Calculated properties

α-LiGaO₂ (R-3m, #166) | a calculation of effective masses (r²SCAN on HSE06's structure, without spin-orbit coupling) | mean hole mass: 1.56 mₑ | density-of-states mass of the electrons: 0.43 mₑ | electron mass in the lightest direction: 0.38 mₑ | electron mass in the heaviest direction: 0.58 mₑ | electrons' distance to the next band at their edge: 2.99 eV | density-of-states mass of the holes: 11.04 mₑ
calcium tin phosphide CaSnP₂ (I-42d, #122) | r²SCAN, averaged at 300 K | mean hole mass: 0.59 mₑ
molybdenum oxide MoO₃ (P2₁/c, #14) | r²SCAN+D4, averaged at 300 K | mean hole mass: 3.66 mₑ
Sr2NI (R-3m) | r²SCAN+rVV10, averaged at 300 K | mean hole mass: 10.58 mₑ
Sr₂CaMgSn₂ intermetallic (P4₂/nmc, #137) | r²SCAN+rVV10, averaged at 300 K | mean hole mass: 0.41 mₑ
NaGe2N3 (Cmc21) | r²SCAN, averaged at 300 K | mean hole mass: 2.27 mₑ
Th₂N₂S (P-3m1, #164) | a calculation of effective masses (r²SCAN on HSE06's structure, without spin-orbit coupling) | mean hole mass: 0.98 mₑ | density-of-states mass of the electrons: 0.71 mₑ | electron mass in the lightest direction: 0.65 mₑ | electron mass in the heaviest direction: 0.98 mₑ | electrons' distance to the next band at their edge: 1.67 eV | density-of-states mass of the holes: 2.68 mₑ
Nowotny–Juza LiZnP | a calculation of effective masses (r²SCAN on HSE06's structure, without spin-orbit coupling) | mean hole mass: 0.39 mₑ | density-of-states mass of the electrons: 0.73 mₑ | electron mass in the lightest direction: 0.33 mₑ | electron mass in the heaviest direction: 0.33 mₑ | electrons' distance to the next band at their edge: 1.17 eV | density-of-states mass of the holes: 1.38 mₑ
BaAu₂GeSe₄ (I222, #23) | r²SCAN+rVV10, averaged at 300 K | mean hole mass: 0.45 mₑ
Hg₃Se₂Cl₂ (I2₁3, #199) | r²SCAN+rVV10, averaged at 300 K | mean hole mass: 2.02 mₑ
sodium gold fluoride NaAuF₂ (R-3m, #166) | r²SCAN, averaged at 300 K | mean hole mass: 0.94 mₑ
rubidium chromium oxide RbCrO₂ (R-3m, #166) | r²SCAN+U+rVV10, averaged at 300 K | mean hole mass: 4.16 mₑ